- clean AlN(10-10) surface, ordered monolayer of the carboxylic acid C12H24O2 (R-COOH → RCOO* + H*, R = undecyl, H* on a surface anion), 3.24 molecules per nm², 1 per cell: r2SCAN+rVV10 on rev-vdW-DF2 geometries (remark: not checked against measurements) monolayer formation energy per molecule from the uncoated substrate and the vapor (negative values favorable) -5.62 eV
- (101) surface of α-cristobalite SiO2 with 4.9 Q³ silanols/nm², band of the bend of OH bonded to Al and Si (mixed with the rock of CH3 bonded to Al; the lower in wavenumber of 2 such; one mode per cell) at the reacting site after the step O-SiMe3* + AlMe3 → O-AlMe2* + SiMe4 (earlier: SiMe3(NMe2) binds at O-H and loses NMe2 as HNMe2), 1.6 nm² cell: rev-vdW-DF2 (remark: such values missed their lab check in r2SCAN+rVV10; the product may have lower forms; less sure, as it couples to atoms that were held) harmonic frequency ω 561 1/cm
- AlH(N(CH3)2)2 on the Al-terminated Ni2Al3(10-11) slab: optB88-vdW//rev-vdW-DF2 (remark: the same calculation in rev-vdW-DF2 missed its lab check) Ead (negative = bound) -3.31 eV, ΔEf [Al(s), CH4(g), NH3(g), H2(g) reference] 0.07 eV
- interstitial O2 in an amorphous In–Ga–Zn oxide with atomic ratio In:Ga:Zn = 2:1:3, at a site beside a void where it rests at charge 0 as a triplet O2 molecule, with O bonded to no metal, and O bonded to Zn at 2.39 Å: DFT-r2SCAN (remark: a learned potential made the glass; not checked against measurements, and a related check on crystals missed; one site in one model; includes a lasting rearrangement of the glass) Ec − ε(0/-2) 0.43 eV, Ec − ε(0/-1) 0.43 eV, Ec − ε(-1/-2) 0.42 eV